Simulation summary

Compound & Symmetry & Functional & Result & experiment \\
\hline
Pb$_{5}$C$_{2}$Ge$_{3}$ & Cm, No. 8 & r²SCAN & density ρ 8.140 g/cm³; average nearest-neighbor distance 2.443 angstrom; length of lattice vector a 14.02 angstrom; unit cell dimension b 4.142 angstrom; length of lattice vector c 10.28 angstrom; β (conventional cell) 119.2 degrees & - \\
HfAgCu$_{4}$ & F-43m, No. 216 & r²SCAN & density ρ 10.92 g/cm³; average nearest-neighbor distance 2.576 angstrom; length of lattice vector a 6.902 angstrom; average nearest-neighbor distance at the 16-coordinate Ag site 2.893 angstrom & - \\
Nb2TiMo & Fm-3m & r²SCAN & density ρ 8.069 g/cm³; average nearest-neighbor distance 2.803 angstrom; length of lattice vector a 6.474 angstrom; average nearest-neighbor distance at the 8-coordinate Ti site 2.803 angstrom & - \\
LiHgCl$_{3}$ & C2/m, No. 12 & r²SCAN+D3(BJ) & density ρ 4.286 g/cm³; average nearest-neighbor distance 2.443 angstrom; length of lattice vector a 12.68 angstrom; unit cell dimension b 3.726 angstrom; length of lattice vector c 10.29 angstrom; β (conventional cell) 90.28 degrees & - \\
Mo3Ni & Pm-3n & GGA-PBEsol & density ρ 10.21 g/cm³; average nearest-neighbor distance 2.486 angstrom; length of lattice vector a 4.830 angstrom; mean interatomic distance between molybdenum and its 14 nearest neighbouring atoms 2.807 angstrom & - \\
Ba$_{2}$NiSi$_{3}$ & Pmm2, No. 25 & r²SCAN & density ρ 4.689 g/cm³; average nearest-neighbor distance 2.701 angstrom; length of lattice vector a 3.997 angstrom; unit cell dimension b 5.098 angstrom; length of lattice vector c 7.257 angstrom; average nearest-neighbor distance at the 12-coordinate Ba site 3.477 angstrom & - \\
MoRu & P2$_{1}$/m, No. 11 & r²SCAN & density ρ 11.14 g/cm³; average nearest-neighbor distance 2.662 angstrom; length of lattice vector a 2.784 angstrom; unit cell dimension b 3.778 angstrom; length of lattice vector c 5.587 angstrom; β (conventional cell) 90.01 degrees & - \\
MgTe (magnesium telluride) & P-3m1, No. 164 & r²SCAN+D3(BJ) & density ρ 3.850 g/cm³; average nearest-neighbor distance 2.777 angstrom; length of lattice vector a 4.641 angstrom; length of lattice vector c 7.026 angstrom; average nearest-neighbor distance at the 7-coordinate Mg site 3.077 angstrom & MgTe (wurtzite, P63mc): density 3.85 g/cm³ \\
KYSe$_{2}$ & R3m, No. 160 & r²SCAN & density ρ 4.047 g/cm³; average nearest-neighbor distance 2.987 angstrom; length of lattice vector a 4.175 angstrom; length of lattice vector c 23.32 angstrom; average nearest-neighbor distance at the 3-coordinate Se site 2.887 angstrom & - \\
VWSi$_{2}$C$_{4}$ & P3m1, No. 156 & r²SCAN & density ρ 6.316 g/cm³; average nearest-neighbor distance 1.905 angstrom; length of lattice vector a 3.100 angstrom; length of lattice vector c 10.71 angstrom; average nearest-neighbor distance at the 4-coordinate V site 1.931 angstrom & - \\
Lu$_{2}$SnSe & R-3m, No. 166 & GGA-PBEsol & density ρ 9.319 g/cm³; average nearest-neighbor distance 2.881 angstrom; length of lattice vector a 4.062 angstrom; length of lattice vector c 20.49 angstrom; average nearest-neighbor distance at the 6-coordinate Lu site 2.901 angstrom & - \\
C$_{5}$Sb$_{4}$ & R3c, No. 161 & r²SCAN+D3(BJ) & density ρ 5.790 g/cm³; average nearest-neighbor distance 1.777 angstrom; length of lattice vector c 13.91 angstrom; mean distance between the Sb site and its first-shell neighbors 2.140 angstrom & - \\